Simulation summary

SnPb₃ (space group Fm3̄m)
functional: GGA-PBE
volumetric mass density: 9.842 g/cc
average distance from each atom to its closest neighbor: 3.436 Å
length of lattice vector a: 7.935 Å
average of the 8 shortest interatomic distances from the Sn site: 3.436 Å